First-principles data

* ZrSnSe4 in Imma: GGA-PBEsol (remark: doubtful: it includes the strain energy of another functional's geometry) E_f -0.8 eV per atom
* γ-Y₂Si₂O₇, (0 1 0) facet, slab thickness = 16.2 Å: HSE06@PBE theoretical band-gap energy 5.9 eV
* Pb4SnSeTe4 in Imm2, (100) surface, 4.6 Å film: GGA-PBE average distance from each atom to its closest neighbor 2.982 angstrom, distance between the top and bottom atomic planes of the slab 2.455 angstrom, minimum atomic pair distance r_min 2.771 angstrom
* ordered In₀.₄Al₀.₆Sb in #8, Ge_In (site 1 of 2), 1-in-6 replacement: GGA-PBE theoretical occupied-unoccupied gap 0.000 eV
* KSrNbPO₆ in #216, Ta_Nb, 1-in-4 replacement: r²SCAN density of states N(E) averaged over approximately E_F ± 0.4 eV 0.394 states/eV per atom
* ordered Sn₀.₅Ge₀.₅Se in #11, two-dimensional (2D) nanosheet, 2L: rev-vdW-DF2 average distance from each atom to its closest neighbor 2.644 angstrom, thickness between the outermost atoms 19.79 angstrom, average layer-to-layer distance 11.33 angstrom
* MoSe₂, P_Se in a sheet, with 12.5% phosphorus: GGA-PBE work function 5.3 eV
* Sc₂GaBAl₄N₈ in #119: GGA-PBEsol volume per atom 11 Å³ per atom